{"formula": "Tl2Mn(H2P2O7)2·2H2O", "sg": "P-1, triclinic", "xc": "r²SCAN+U and HSE06", "strongest infrared line wavenumber [1/cm]": 2604, "IR intensity of the most intense mode [km/mol]": 8988, "total IR intensity [km/mol]": 37428, "highest polar LO phonon frequency [1/cm]": 3441}
{"formula": "Ca3O7Ti2", "sg": "Imm2, orthorhombic", "xc": "r2SCAN meta-GGA", "strongest infrared line wavenumber [1/cm]": 329, "IR intensity of the most intense mode [km/mol]": 2943, "total IR intensity [km/mol]": 19172, "highest polar LO phonon frequency [1/cm]": 825}
{"formula": "BaCaAl4O8", "sg": "Imm2", "xc": "r2SCAN meta-GGA", "strongest infrared line wavenumber [1/cm]": 793, "IR intensity of the most intense mode [km/mol]": 1043, "total IR intensity [km/mol]": 8674, "highest polar LO phonon frequency [1/cm]": 953}
{"formula": "BeHgS2", "sg": "I-42d, tetragonal", "xc": "r2SCAN meta-GGA", "strongest infrared line wavenumber [1/cm]": 517, "IR intensity of the most intense mode [km/mol]": 1084, "total IR intensity [km/mol]": 2070, "highest polar LO phonon frequency [1/cm]": 567}
{"formula": "CaCuScTeSe2", "sg": "Cmcm", "xc": "r2SCAN meta-GGA", "strongest infrared line wavenumber [1/cm]": 166, "IR intensity of the most intense mode [km/mol]": 874, "total IR intensity [km/mol]": 2365, "highest polar LO phonon frequency [1/cm]": 271}
{"formula": "Al3CrS6", "sg": "R3", "xc": "r²SCAN and HSE06", "strongest infrared line wavenumber [1/cm]": 343, "IR intensity of the most intense mode [km/mol]": 2830, "total IR intensity [km/mol]": 6284, "highest polar LO phonon frequency [1/cm]": 453}
{"formula": "O14RhSi2Sr8", "sg": "C2, monoclinic", "xc": "r²SCAN and HSE06", "strongest infrared line wavenumber [1/cm]": 890, "IR intensity of the most intense mode [km/mol]": 1518, "total IR intensity [km/mol]": 15694, "highest polar LO phonon frequency [1/cm]": 973}
{"formula": "In2LaSe4Y", "sg": "P2/m, monoclinic", "xc": "r²SCAN+rVV10 and r²SCAN", "strongest infrared line wavenumber [1/cm]": 137, "IR intensity of the most intense mode [km/mol]": 618, "total IR intensity [km/mol]": 2504, "highest polar LO phonon frequency [1/cm]": 209}
{"formula": "AuS3ScSn", "sg": "Pnma, orthorhombic", "xc": "r2SCAN meta-GGA", "strongest infrared line wavenumber [1/cm]": 230, "IR intensity of the most intense mode [km/mol]": 782, "total IR intensity [km/mol]": 3780, "highest polar LO phonon frequency [1/cm]": 376}
{"formula": "åkermanite-type Ba2Ge2MnO7", "xc": "r²SCAN+U and HSE06", "strongest infrared line wavenumber [1/cm]": 306, "IR intensity of the most intense mode [km/mol]": 1499, "total IR intensity [km/mol]": 6231, "highest polar LO phonon frequency [1/cm]": 853}
{"formula": "Y3Si3O10F", "sg": "P21/c", "xc": "r2SCAN meta-GGA", "strongest infrared line wavenumber [1/cm]": 896, "IR intensity of the most intense mode [km/mol]": 964, "total IR intensity [km/mol]": 12984, "highest polar LO phonon frequency [1/cm]": 1078}
{"formula": "AsCa4OSb", "sg": "I4mm, tetragonal", "xc": "r2SCAN meta-GGA", "strongest infrared line wavenumber [1/cm]": 378, "IR intensity of the most intense mode [km/mol]": 1413, "total IR intensity [km/mol]": 3930, "highest polar LO phonon frequency [1/cm]": 422}
{"formula": "MnMoNbO6", "sg": "P42nm, tetragonal", "xc": "r²SCAN+U and HSE06", "strongest infrared line wavenumber [1/cm]": 477, "IR intensity of the most intense mode [km/mol]": 4525, "total IR intensity [km/mol]": 17972, "highest polar LO phonon frequency [1/cm]": 825}
{"formula": "Al6O12SeSr4", "sg": "I-43m, cubic", "xc": "r2SCAN meta-GGA", "strongest infrared line wavenumber [1/cm]": 863, "IR intensity of the most intense mode [km/mol]": 6649, "total IR intensity [km/mol]": 12688, "highest polar LO phonon frequency [1/cm]": 929}
{"formula": "berthierite (FeS4Sb2)", "sg": "Pnma, orthorhombic", "xc": "r²SCAN and HSE06", "strongest infrared line wavenumber [1/cm]": 108, "IR intensity of the most intense mode [km/mol]": 655, "total IR intensity [km/mol]": 3521, "highest polar LO phonon frequency [1/cm]": 354}
{"formula": "Cr2HfO9Sr3", "sg": "C2, monoclinic", "xc": "r²SCAN+U and HSE06", "strongest infrared line wavenumber [1/cm]": 212, "IR intensity of the most intense mode [km/mol]": 2882, "total IR intensity [km/mol]": 24768, "highest polar LO phonon frequency [1/cm]": 850}
{"formula": "Ba2GaLaS5", "sg": "P-1, triclinic", "xc": "r²SCAN+rVV10 and r²SCAN", "strongest infrared line wavenumber [1/cm]": 199, "IR intensity of the most intense mode [km/mol]": 540, "total IR intensity [km/mol]": 3291, "highest polar LO phonon frequency [1/cm]": 389}
{"formula": "Cd3Te2Se", "sg": "Cc", "xc": "r²SCAN+rVV10 and r²SCAN", "strongest infrared line wavenumber [1/cm]": 142, "IR intensity of the most intense mode [km/mol]": 162, "total IR intensity [km/mol]": 826, "highest polar LO phonon frequency [1/cm]": 191}
{"formula": "AgNi2GaF8", "sg": "Cmmm", "xc": "r²SCAN+U and HSE06", "strongest infrared line wavenumber [1/cm]": 515, "IR intensity of the most intense mode [km/mol]": 484, "total IR intensity [km/mol]": 2740, "highest polar LO phonon frequency [1/cm]": 598}
{"formula": "Be2Nd2O7Si", "sg": "P-421m, tetragonal", "xc": "r2SCAN meta-GGA", "strongest infrared line wavenumber [1/cm]": 937, "IR intensity of the most intense mode [km/mol]": 1978, "total IR intensity [km/mol]": 9923, "highest polar LO phonon frequency [1/cm]": 1075}
{"formula": "O4RuSb", "sg": "I41md, tetragonal", "xc": "r²SCAN and HSE06", "strongest infrared line wavenumber [1/cm]": 631, "IR intensity of the most intense mode [km/mol]": 1938, "total IR intensity [km/mol]": 3837, "highest polar LO phonon frequency [1/cm]": 741}
{"formula": "BiInTe", "sg": "Pnma, orthorhombic", "xc": "r²SCAN+rVV10 and r²SCAN", "strongest infrared line wavenumber [1/cm]": 131, "IR intensity of the most intense mode [km/mol]": 140, "total IR intensity [km/mol]": 414, "highest polar LO phonon frequency [1/cm]": 177}
{"formula": "monoclinic hafnium dioxide", "xc": "r2SCAN meta-GGA", "strongest infrared line wavenumber [1/cm]": 312, "IR intensity of the most intense mode [km/mol]": 706, "total IR intensity [km/mol]": 3111, "highest polar LO phonon frequency [1/cm]": 804}
{"formula": "Ba2ZrF8", "sg": "Pnma", "xc": "r2SCAN meta-GGA", "strongest infrared line wavenumber [1/cm]": 450, "IR intensity of the most intense mode [km/mol]": 461, "total IR intensity [km/mol]": 2949, "highest polar LO phonon frequency [1/cm]": 532}